Simulation summary

- HfCp(NMe2)3 adsorbed on Ru(0001), with a quarter layer of O in hcp hollows (2×2), undissociated, 0.99 molecules/nm²: r2SCAN+rVV10 adsorbate net charge from Bader analysis 0.36 e, adsorption-induced work function change -1.52 eV
- SiIOH adsorbed on CsCl-type RuSi(110) with Ru/Si termination: rev-vdW-DF2 q_ads (Bader) 0.18 e, work function change upon adsorption at one adsorbate per 0.97 nm² -0.14 eV, largest harmonic frequency of the adsorbed species 3695 cm-1
- AlH3(N(CH3)3) adsorbed on Al/Ni-terminated NiAl(110) precovered with 3.7 (Cp) per nm², 1.64 nm² cell: rev-vdW-DF2 q_ads (Bader) 0.07 e, work function change upon adsorption, ΔΦ -0.73 eV, largest harmonic frequency of the adsorbed species 3056 cm-1
- clean TiN(100) with adsorbed HCHO, undissociated, 0.86 molecules/nm²: r2SCAN+rVV10 adsorbate net charge from Bader analysis -0.99 e, adsorption-induced work function change 0.57 eV
- CH3C(C)(CH3)NH2 on Co(0001): rev-vdW-DF2 q_ads (Bader) -0.37 e, work function change upon adsorption at one adsorbate per 0.85 nm² -1.32 eV, largest harmonic frequency of the adsorbed species 3434 cm-1
- SiH2 adsorbed on a free monolayer of MoS2, coverage 0.72 per nm², intact: r2SCAN+rVV10 adsorbate net charge from Bader analysis 0.25 e, ΔE_vac on adsorption 0.12 eV
- NiCp2 adsorbed on bare α-Al2O3(0001), coverage 0.73 per nm², intact: r2SCAN+rVV10 (remark: partly dissociated, with a bond stretched by over 18%) adsorbate net charge from Bader analysis -0.16 e, ΔE_vac on adsorption 0.28 eV, adsorbate magnetic moment, Hirshfeld spin analysis, magnitude 1.77 μB
- pyridine adsorbed on aminated monoclinic HfO2(001), with 3.8 bridging NH2 and 3.8 bridging OH per nm², undissociated, 0.95 molecules/nm²: r2SCAN+rVV10 (remark: the surface is metastable, as it has a lower form) adsorbate net charge from Bader analysis 0.02 e, ΔE_vac on adsorption -0.93 eV
- SiCl adsorbed on the (10-12) facet of NbSi2 with Si as the terminating layer: rev-vdW-DF2 q_ads (Bader) -0.30 e, work function change upon adsorption at one adsorbate per 1.53 nm² 0.09 eV, largest harmonic frequency of the adsorbed species 517 cm-1
- Al(CH3)2 adsorbed on Mo(321): rev-vdW-DF2 q_ads (Bader) 0.11 e, work function change upon adsorption at one adsorbate per 1.11 nm² -0.14 eV, largest harmonic frequency of the adsorbed species 3001 cm-1
- star-C4 adsorbed on Ir(211), star-C4: three bare carbon atoms around a fourth: rev-vdW-DF2 (remark: the surface itself rearranges) q_ads (Bader) -0.94 e, work function change upon adsorption at one adsorbate per 1.09 nm² 0.03 eV, largest harmonic frequency of the adsorbed species 1199 cm-1
- AlMe2Cl adsorbed on GaAs(100)-(2×2), ending in As-S pairs, undissociated, 0.78 molecules/nm²: r2SCAN+rVV10 adsorbate net charge from Bader analysis 0.00 e, ΔE_vac on adsorption 0.11 eV
- CHC adsorbed on the Al/Rh termination of RhAl(110): rev-vdW-DF2 q_ads (Bader) -1.20 e, work function change upon adsorption at one adsorbate per 1.01 nm² -0.17 eV, largest harmonic frequency of the adsorbed species 3074 cm-1
- atomic Br adsorbed on Si(100)-(2×1), with one OH and one H on each dimer, and every OH on the same side of the row, coverage 0.85 per nm²: r2SCAN+rVV10 (remark: a self-trapped state could be lower; the gap nearly closes, so it's sensitive to the cell and method) adsorbate net charge from Bader analysis -0.65 e, ΔE_vac on adsorption 1.05 eV, adsorbate magnetic moment, Hirshfeld spin analysis, magnitude 0.04 μB
- CCHCHCHCC on Cu(111): rev-vdW-DF2 q_ads (Bader) -1.00 e, work function change upon adsorption at one adsorbate per 0.9 nm² -0.69 eV, largest harmonic frequency of the adsorbed species 3068 cm-1
- adsorbed HNiPr2 on alpha-cristobalite SiO2(101), 4.9 single SiOH/nm², undissociated, 0.61 molecules/nm²: r2SCAN+rVV10 adsorbate net charge from Bader analysis 0.11 e, ΔE_vac on adsorption -0.56 eV
- atomic carbon adsorbed on rhodium (111) with oxygen preadsorbed at 13.9 atoms/nm², surface cell area 1.01 nm²: rev-vdW-DF2 (remark: an adsorbed atom has sunk below the surface) q_ads (Bader) -0.61 e, work function change upon adsorption, ΔΦ -0.06 eV, largest harmonic frequency of the adsorbed species 620 cm-1
- CH3CCH2 adsorbed on the Co/Si termination of CoSi(100): rev-vdW-DF2 q_ads (Bader) -0.80 e, work function change upon adsorption at one adsorbate per 1.17 nm² -0.24 eV, largest harmonic frequency of the adsorbed species 3072 cm-1
- MoH2Cp adsorbed on Si-terminated tetragonal MoSi2(112): rev-vdW-DF2 (remark: some starts fell apart, so it may be short-lived) q_ads (Bader) -0.18 e, work function change upon adsorption at one adsorbate per 1.24 nm² -0.86 eV, largest harmonic frequency of the adsorbed species 3151 cm-1
- CH4(ads) on bare α-phase MoO3(010), undissociated, 0.77 molecules/nm²: r2SCAN+rVV10 adsorbate net charge from Bader analysis 0.01 e, ΔE_vac on adsorption -0.07 eV
- CH3CH(CH2)NCHCNCCH2 adsorbed on Ni-terminated δ-Ni2Si(100) (axes b < a < c): rev-vdW-DF2 q_ads (Bader) -0.81 e, work function change upon adsorption at one adsorbate per 1.05 nm² -0.57 eV, largest harmonic frequency of the adsorbed species 3091 cm-1
- atomic F adsorbed on fluorinated MgO(111), with 13.1 bridging F per nm², coverage 1.09 per nm²: r2SCAN+rVV10 (remark: the gap nearly closes, so it's sensitive to the cell and method; a bond of the surface opens) adsorbate net charge from Bader analysis -0.79 e, ΔE_vac on adsorption 0.92 eV, adsorbate magnetic moment, Hirshfeld spin analysis, magnitude 0.11 μB
- clean InP(110) with adsorbed WF6, undissociated, 0.68 molecules/nm²: r2SCAN+rVV10 adsorbate net charge from Bader analysis -0.54 e, ΔE_vac on adsorption 0.41 eV
- SiH3SiH2SiH2 on Si-terminated C54 TiSi2(111) with 17.6 preadsorbed Ti atoms per nm², surface cell area 1.36 nm²: rev-vdW-DF2 (remark: the program warned about an electronic state; an adsorbed state may be short-lived) q_ads (Bader) -1.37 e, work function change upon adsorption, ΔΦ 0.11 eV, largest harmonic frequency of the adsorbed species 2143 cm-1
- W(CO)6/anatase TiO2(101) adsorption system with a bare substrate, undissociated, 0.86 molecules/nm²: r2SCAN+rVV10 adsorbate net charge from Bader analysis 0.01 e, ΔE_vac on adsorption -0.62 eV
- TaCp(NH)(CO)2 adsorbed on N-terminated ε-TaN(10-11): rev-vdW-DF2 (remark: some starts fell apart, so it may be short-lived) q_ads (Bader) -2.53 e, work function change upon adsorption at one adsorbate per 1.96 nm² -0.21 eV, largest harmonic frequency of the adsorbed species 3393 cm-1
- CH4 adsorbed on bare RuAl(110), coverage 1.00 per nm², intact: r2SCAN+rVV10 adsorbate net charge from Bader analysis -0.01 e, adsorption-induced work function change -0.30 eV
- SiIN(CH3)2 adsorbed on Si-terminated TiSi(210) (axes b < c < a): rev-vdW-DF2 q_ads (Bader) -0.56 e, work function change upon adsorption at one adsorbate per 0.97 nm² -0.48 eV, largest harmonic frequency of the adsorbed species 3014 cm-1
- pyridine adsorbed on W(110), with half a layer of O in threefold hollows (2×1), undissociated, 0.88 molecules/nm²: r2SCAN+rVV10 adsorbate net charge from Bader analysis 0.06 e, adsorption-induced work function change -1.41 eV
- Mo(NH2)Cl adsorbed on Mo/N-terminated β-Mo2N(001): rev-vdW-DF2 (remark: the program warned about an electronic state) q_ads (Bader) -0.51 e, work function change upon adsorption at one adsorbate per 1.08 nm² -0.27 eV, largest harmonic frequency of the adsorbed species 3404 cm-1
- MeCp adsorbed on Si-terminated PtSi(011) (axes b < a < c): rev-vdW-DF2 q_ads (Bader) -1.07 e, work function change upon adsorption at one adsorbate per 1.58 nm² -0.46 eV, largest harmonic frequency of the adsorbed species 3088 cm-1
- HfCl4 on non-hydrogen-terminated diamond(100)(2×1) with symmetric dimer rows, undissociated, 0.99 molecules/nm²: r2SCAN+rVV10 (remark: a lower magnetic state wasn't used) adsorbate net charge from Bader analysis 0.27 e, ΔE_vac on adsorption 0.29 eV